Calculated properties

Calculations on ZnAlGaSe$_{2}$STe [P1, #1] with TASK yield an electron effective mass of 0.48 electron masses.
With r2SCAN meta-GGA, we obtain for KRhF$_{6}$ [R$\bar{3}$, #148] (external pressure of 15 GPa) a magnetic moment of 0.25 μB per atom.